Calculated properties

Calculations on Cs2NaIrCl6 in No. 225 with WC yield a hole effective mass mh* harmonically averaged over directions of 2.721 m₀.
Calculations on SnSiSe3 in No. 148 with DFT-PBEsol yield a bulk modulus B0 of 42 GPa.